{"formula": "Al₅Co", "sg": "I4/mcm, No. 140", "xc": "SevenNet-l3i5 (machine-learned potential)", "bulk modulus [GPa]": 95}